With RPBE//rev-vdW-DF2, we obtain for the reaction Mo(CH2CHCH2)Cp(CO)2* → Mo(CH2CHCH2)Cp(CO)* + CO* on Mo(110) precovered with 4.6 O per nm² (slab area 1.75 × 10⁻¹⁴ cm² per cell) (remark: any barrier to entering the layer is left out) an apparent activation barrier, referenced to the gas-phase reactant of -1.39 eV.

With RPBE//rev-vdW-DF2, we obtain for the reaction Rh(MeCp)(chd)* → Rh(cyclo[C(CH2)CHCHCHCH])(chd)* + H* on Rh(211) precovered with 7.9 O per nm² (1.78 nm² cell, chd: 1,3-cyclohexadiene) (remark: the layer rearranges into a higher form than its reference, and a lower one may exist) an apparent activation barrier, referenced to the gas-phase reactant of 2.72 eV.

Calculations on CH3CH(CH3)OH(ads) → CH3C(CH3)OH(ads) + H(ads) on Me-amd-precovered (2.5 nm⁻²) Ir(111) (1.61 nm² cell, Me-amd: N,N'-dimethylacetamidinate) with r2SCAN+rVV10//rev-vdW-DF2 (remark: the same calculation in rev-vdW-DF2 missed its lab check on clean surfaces' barriers; any barrier to entering the layer is left out) yield an apparent activation barrier, referenced to the gas-phase reactant of 0.03 eV.

Calculations on the reaction Ru(cymene)(chd)* → Ru(cymene)* + chd* on Ru(10-15) precovered with 0.6 cymene per nm² (1.69 nm² cell, chd: 1,3-cyclohexadiene, cymene: p-cymene) with rev-vdW-DF2 (remark: this method missed its lab check on clean surfaces' barriers; the barrier may be far too high, as the path may not begin at the reactant's lowest pose; the layer rearranges into a higher form than its reference, and a lower one may exist; close to its periodic image, so may depend on the cell's size; the search may have missed a lower arrangement of the layer) yield an apparent activation barrier, referenced to the gas-phase reactant of -4.21 eV and a TS energy shift, covered minus clean surface, gas-referenced of 0.98 eV.